WC gives the (111) L12 Fe$_3$Ni surface (8.3 Å film) a magnetization M of 2.15 μB per atom.

PBE+D3(BJ) predicts that an ultrathin sheet of VOClBr (space group No. 44) (1 layer) has an energy of cleavage of 0.27 J/m2.

rSCAN predicts that the (0001) D019 Zr$_3$Al surface (10.0 Å film) (remark: doubtful: it includes the strain energy of another functional's geometry) has a surface energy of 1.77 J/m2.

PET-MAD-S 1.6+D3(BJ) (machine-learned potential) gives Na substituting for Li in LiAgIn2Te4 (space group I-4) (1 in 4) a ΔE$_{sub}$ of 0.39 eV.

HSE06@PBE predicts that ordered Sn$_{0.5}$Si$_{0.5}$C (space group No. 122) has a calculated widest DOS gap near the Fermi level E$_F$ of 2.087 eV and a calculated E$_{LUMO}$ − E$_{HOMO}$ of 2.087 eV.

DFT (PBE) gives a neutral missing Nb atom in Nb$_2$CN (space group No. 44) (32-atom cell, from the pure elements) a defect formation enthalpy ΔH$_f$ of 4.14 eV.

HSE06@PBE gives an ultrathin sheet of BN (space group No. 187) (3 layers) an E$_{vac}$ − E$_{VBM}$ of 6.59 eV.

DFT (PBE) gives ordered Hf$_{0.5}$Zr$_{0.5}$Si (space group No. 31) a mean density of states in a window of roughly ±0.2 eV centred on E$_F$ of 0.234 states/eV per atom.

rev-vdW-DF2 predicts that an ultrathin sheet of SnGeSSe (space group No. 26) (4 layers) has a calculated energy gap of 0.46 eV.

MACE-MPA-0+D3(BJ) (machine-learned potential) gives As2SSe2 (space group Cm) a G$_{VRH}$ of 14.06 GPa, an aggregate Young's modulus Y (VRH) of 34.86 GPa and a VRH Poisson's ratio of 0.239.

DFT (PBEsol) predicts that the (11-20) surface of MgFeB4 (space group P6/mmm) (9.0 Å film) has a work function of 4.32 eV.

DFT (PBEsol) predicts that a film with its surfaces parallel to the (001) planes of K (about 8 Å thick) has a unit cell dimension a of 5.172 Å, a ⟨d$_{NN}$⟩ of 4.531 Å and a thickness d from the bottommost to the topmost atom of 5.350 Å.

r2SCAN+rVV10 gives a neutral Ta-on-Nb antisite in HfTa$_2$NbC$_4$ (space group No. 65) (32-atom cell, from the pure elements) (remark: doubtful: it includes the strain energy of another functional's geometry) a defect formation enthalpy ΔH$_f$ of -0.31 eV.

SevenNet-0 (machine-learned potential) gives TaNbAsP (space group Imm2) a cell volume per atom of 17.1 Å^3/atom.

DFT (PBEsol) gives a sheet of Bi3SbTe6 (remark: doubtful) an EA of 4.57 eV.

r2SCAN+rVV10 predicts that the (100) NbMoAs$_4$ surface (space group No. 12) (8.4 Å film) (remark: doubtful: it includes the strain energy of another functional's geometry) has a surface energy of 0.60 J/m2.